Calculated properties

Compound; Space group; Theory; Modulus of elasticity in shear [GPa]; Young's modulus E [GPa]
Ac2BiO2; I4/mmm; r²SCAN; 29; 75
HgAl2F6; #227; r²SCAN+rVV10; 63; 155
Ba4Zr3TeO12; #229; r²SCAN; 88; 222
BaMg3CrO4(PO4)2; #147; r²SCAN+rVV10; 49; 119